| Crystal | Space group | Theory | DOS within ~0.2 eV of EF [states/eV per atom] | Fermi-surface average of vF [10⁵ m/s] |
|---|---|---|---|---|
| AuF | I4/mmm | r2SCAN | 0.983 | 1.863 |